Simulation summary

We ran r²SCAN on Y10Ga3Te3 (space group P-62m) and found that its interband contribution to ε2 at 3 eV is 10 and its interband contribution to ε2 at 5 eV is 7.9.

When YMgIr2Ga2 (space group P-3m1) is calculated with r²SCAN, the interband contribution to ε2 at 3 eV is 12 and the interband contribution to ε2 at 5 eV is 7.3.

We ran r²SCAN on Ti3Ir4In (space group P4/mmm) and found that its interband contribution to ε2 at 0.5 eV is 29, its interband contribution to ε2 at 0.75 eV is 26, its interband contribution to ε2 at 1 eV is 31, its interband contribution to ε2 at 1.25 eV is 21, its interband contribution to ε2 at 1.5 eV is 20 and its interband contribution to ε2 at 2 eV is 24.

When Y3Pd2PtSn3 (space group P-62m) is calculated with r²SCAN, the interband contribution to ε2 at 3 eV is 19 and the interband contribution to ε2 at 5 eV is 8.3.

When La2PtTe (space group P63/mmc) is calculated with r²SCAN+rVV10, the interband contribution to ε2 at 3 eV is 9.1 and the interband contribution to ε2 at 5 eV is 7.2.

We ran r²SCAN on ScW2Mo8 (space group C2/m) and found that its interband contribution to ε2 at 3 eV is 23 and its interband contribution to ε2 at 5 eV is 18.

When SrAgIn6 (space group P4/mmm) is calculated with r²SCAN, the interband contribution to ε2 at 0.5 eV is 83, the interband contribution to ε2 at 0.75 eV is 43, the interband contribution to ε2 at 1 eV is 40, the interband contribution to ε2 at 1.25 eV is 31, the interband contribution to ε2 at 1.5 eV is 31 and the interband contribution to ε2 at 2 eV is 23.

We ran r²SCAN on V3WRu2 (space group P4/mmm) and found that its interband contribution to ε2 at 0.5 eV is 92, its interband contribution to ε2 at 0.75 eV is 86, its interband contribution to ε2 at 1 eV is 67, its interband contribution to ε2 at 1.25 eV is 50, its interband contribution to ε2 at 1.5 eV is 34 and its interband contribution to ε2 at 2 eV is 34.

We ran r²SCAN on PaFeAsN (space group P4/nmm) and found that its interband contribution to ε2 at 3 eV is 11 and its interband contribution to ε2 at 5 eV is 9.4.

We ran r²SCAN on YMg3Pt12 (space group P4/mmm) and found that its interband contribution to ε2 at 3 eV is 13 and its interband contribution to ε2 at 5 eV is 6.3.

We ran r²SCAN on BiZrS2 (space group C2/c) and found that its interband contribution to ε2 at 0.5 eV is 23, its interband contribution to ε2 at 0.75 eV is 26, its interband contribution to ε2 at 1 eV is 13, its interband contribution to ε2 at 1.25 eV is 10, its interband contribution to ε2 at 1.5 eV is 6.8 and its interband contribution to ε2 at 2 eV is 6.8.

When CuCr2S4 (space group Fd-3m) is calculated with r²SCAN, the interband contribution to ε2 at 0.5 eV is 36, the interband contribution to ε2 at 0.75 eV is 8.5, the interband contribution to ε2 at 1 eV is 3.1, the interband contribution to ε2 at 1.25 eV is 3.3, the interband contribution to ε2 at 1.5 eV is 3.4 and the interband contribution to ε2 at 2 eV is 6.3.

We ran r²SCAN on Hf2Au2In (space group P42/mnm) and found that its interband contribution to ε2 at 0.5 eV is 31, its interband contribution to ε2 at 0.75 eV is 35, its interband contribution to ε2 at 1 eV is 42, its interband contribution to ε2 at 1.25 eV is 42, its interband contribution to ε2 at 1.5 eV is 32 and its interband contribution to ε2 at 2 eV is 24.

When LaPd2As2 (space group P4/nmm) is calculated with r²SCAN, the interband contribution to ε2 at 3 eV is 11 and the interband contribution to ε2 at 5 eV is 7.9.

We ran r²SCAN on W2Ru3Ga (space group P4/mmm) and found that its interband contribution to ε2 at 3 eV is 22 and its interband contribution to ε2 at 5 eV is 15.

When La3FeSb (space group Pm-3m) is calculated with r²SCAN+rVV10, the interband contribution to ε2 at 3 eV is 20 and the interband contribution to ε2 at 5 eV is 9.0.

When BaRuZn2In (space group P4/mmm) is calculated with r²SCAN, the interband contribution to ε2 at 0.5 eV is 8.9, the interband contribution to ε2 at 0.75 eV is 9.6, the interband contribution to ε2 at 1 eV is 5.0, the interband contribution to ε2 at 1.25 eV is 4.7, the interband contribution to ε2 at 1.5 eV is 6.1 and the interband contribution to ε2 at 2 eV is 11.

We ran r²SCAN on Y2PdSn (space group Amm2) and found that its interband contribution to ε2 at 3 eV is 8.5 and its interband contribution to ε2 at 5 eV is 8.0.

When Ti2RhPt (space group P4/mmm) is calculated with r²SCAN, the interband contribution to ε2 at 3 eV is 19 and the interband contribution to ε2 at 5 eV is 11.

We ran r²SCAN on Ca2GaSn2 (space group C2/m) and found that its interband contribution to ε2 at 3 eV is 15 and its interband contribution to ε2 at 5 eV is 5.9.

When Sc2Pt2Ag (space group P4/mbm) is calculated with r²SCAN, the interband contribution to ε2 at 0.5 eV is 84, the interband contribution to ε2 at 0.75 eV is 49, the interband contribution to ε2 at 1 eV is 40, the interband contribution to ε2 at 1.25 eV is 25, the interband contribution to ε2 at 1.5 eV is 19 and the interband contribution to ε2 at 2 eV is 9.7.

We ran r²SCAN on Ta3Mo4 (space group R-3m) and found that its interband contribution to ε2 at 0.5 eV is 77, its interband contribution to ε2 at 0.75 eV is 39, its interband contribution to ε2 at 1 eV is 35, its interband contribution to ε2 at 1.25 eV is 38, its interband contribution to ε2 at 1.5 eV is 33 and its interband contribution to ε2 at 2 eV is 26.

We ran r²SCAN+rVV10 on Hg2GaCl (space group P21/m) and found that its interband contribution to ε2 at 0.5 eV is 7.8, its interband contribution to ε2 at 0.75 eV is 13, its interband contribution to ε2 at 1 eV is 5.3, its interband contribution to ε2 at 1.25 eV is 4.4, its interband contribution to ε2 at 1.5 eV is 8.3 and its interband contribution to ε2 at 2 eV is 12.

When Sc3Ni2In4 (space group P-6) is calculated with r²SCAN, the interband contribution to ε2 at 3 eV is 16 and the interband contribution to ε2 at 5 eV is 9.6.